Computed values

| formula | space group | theory | result |
|---|---|---|---|
| CaPtGaSn | C2/m | r²SCAN | enthalpy of formation -0.8 eV/atom |
| Cs2AuHCl6 | I4/mmm | r2SCAN+rVV10 | enthalpy of formation -1.4 eV/atom |
| ScAu8Zn2 | C2/m | r²SCAN | per-atom electron population of the occupied Sc(3d) states 1.9; DOS-weighted average of E − E_F over occupied Sc 3d states -3.08 eV; per-atom electron population of the occupied Au(5d) states 9.7; DOS-weighted average of E − E_F over occupied Au 5d states -4.89 eV; per-atom electron population of the occupied Zn(3d) states 10; DOS-weighted average of E − E_F over occupied Zn 3d states -7.83 eV |
| Ra3SrTe4 | Cmmm | r2SCAN+rVV10 | VB1–VB2 splitting 0.00 eV |
| La2Rh2Si | C2/c | r²SCAN | second-order elastic constant C11 117 GPa; second-order elastic constant C12 74.0 GPa; second-order elastic constant C13 70.4 GPa; second-order elastic constant C22 109 GPa; second-order elastic constant C23 84.3 GPa; second-order elastic constant C33 134 GPa |
| Mg5Pt4Ge | P4/mmm | r²SCAN | enthalpy of formation -0.7 eV/atom |
| RbCuMnSe2 | I-4m2 | r²SCAN | separation of the two highest valence bands in the VBM spin channel 0.15 eV |
| CaLaCo4B4 | P4/mmm | r²SCAN | unscreened free-carrier plasma energy ħω_p 3.14 eV; smallest eigenvalue of the unscreened plasma frequency tensor 2.99 eV; lowest plasmon energy ħω_pl 14.24 eV; α_s (opaque sample) 51 %; visible light transmission (VLT) through a 10 nm film 37 %; width of the energy range where the principal components of Re ε differ in sign 0.00 eV |